Computed values

SnSiGe2O8 [P-1], biaxial ε∥ = +1%, (001) plane by MS2 => me* 0.25 m_e
CdCoO2 [R-3m] by HSE => magnetic moment per atom 0.8 Bohr magnetons per atom
LaIrGe [I41md] by AM05 => formation energy per atom -0.8 eV atom⁻¹
ScInAl2O6 [P-3m1], +1% [11-20] uniaxial strain by SevenNet-0 (machine-learned potential) => strain energy 0.623 meV/atom, uniaxial tensile stress (negative in compression) 1.812 GPa
SbSI [P21/m], -1.5% [100] uniaxial strain by TPSS (remark: doubtful: the cells may differ in a second way, such as a distortion that only some of them made, so their differences needn't come from the stated change) => calculated lowest direct bandgap 1.549 eV [observed: unstrained SbSI (phase not stated): smallest direct gap 2.03 eV (thermoabsorption)]
rhombohedral BaTiO3, biaxial ε∥ = -3%, (0001) plane by GGA-PBEsol (remark: doubtful: the result may have an error that comes from the set-up or the analysis) => reciprocal of the direction-averaged inverse hole effective mass 1.112 m_e
rock salt ZrN [Fm-3m] by r²SCAN => mean density of states in a window of roughly ±0.2 eV centred on EF 0.323 states/eV per atom, Fermi velocity averaged over the Fermi surface 10.49 10⁵ m/s
RhCo [P-6m2] by rev-vdW-DF2 => magnetic moment per atom 1.2 Bohr magnetons per atom
R-Nb2O5 [C2/m] by PBE+U => me* 0.63 m_e [observed: Nb2O5 (α): electron mass 4 m_e (oxygen-deficient, n-type, Seebeck effect)]
Sb2S3, two-dimensional structure, uniaxial ε = +1.6% along the shortest lattice translation by GGA-PBE => strain energy 1.290 meV/atom, in-plane uniaxial stress (+ tensile, − compressive) 1.120 N/m
YInO3 [R32] by GGA-PBEsol => me* 0.32 m_e
In2SeS, two-dimensional structure by GGA-PBEsol (remark: without LO-TO splitting) => highest phonon wavenumber at q = 0 (without LO–TO splitting) 276 cm^-1